Simulation summary

| Formula | Space group | Theory | Average volume per atom [Å³ per atom] |
|---|---|---|---|
| cubic Cs2RbRhCl6 | Fm-3m, No. 225 | r²SCAN+rVV10 | 31 |
| triclinic TlCu2SnF8 | P-1, No. 2 | DFT (r2SCAN) | 15 |
| cubic Y3Al | Pm-3m, No. 221 | DFT (r2SCAN) | 28 |
| tetragonal HfTaIr6 | P4/mmm, No. 123 | DFT (r2SCAN) | 15 |
| orthorhombic Fe3AuO | Cmcm, No. 63 | DFT (r2SCAN) | 12 |
| orthorhombic Cs2NaGdSb2 | Ibam, No. 72 | r²SCAN+rVV10 | 42 |
| Tl5BrF4 | C2/m | r²SCAN+rVV10 | 23 |
| rhombohedral Pb2ZnFeO6 | R3, No. 146 | r²SCAN+U | 12 |
| monoclinic LiCm2IrO6 | P2_1/c, No. 14 | DFT (r2SCAN) | 12 |
| tetragonal CaNiSb2 | P4/nmm, No. 129 | DFT (r2SCAN) | 23 |
| orthorhombic FeNi2Rh3 | Cmmm, No. 65 | DFT (r2SCAN) | 13 |
| Ba5GaRh2O11 | Pnma | DFT (r2SCAN) | 16 |